Calculated properties

According to DD-PBE0 on HSE06 geometries, N on O's site next to Ta on Zr's site in monoclinic ZrO2 in P21/c (charge +1, spin 1/2, on the O site with 3 Zr at a mean 2.09 Å, about C1 symmetry, nucleus: Zr with 6 O at 2.06 to 2.25 Å and 1 N at 2.18 Å, 2.18 Å from the atom with the most spin) (remark: hardly checked against measurements for such a metal; this charge is never the stable one; the isotropic part lacks core polarization) has an axial ⁹¹Zr hyperfine coupling b (A∥ = a + 2b) of -1.36 MHz.
According to HSE06, the magnesium-yttrium pair (MgHf–YHf) in ordered Hf$_{0.5}$Zr$_{0.5}$O$_{2}$ in Pc, no. 7 (polar orthorhombic phase, Hf and Zr in alternate (001) planes, charge 0, spin 1/2, about C1 symmetry, nucleus: Zr with 7 O at 2.06 to 2.27 Å, 2.1 Å from the atom with the most spin) (remark: a lower, rearranged state exists; the isotropic part lacks core polarization) has an axial ⁹¹Zr hyperfine coupling b (A∥ = a + 2b) of -0.63 MHz.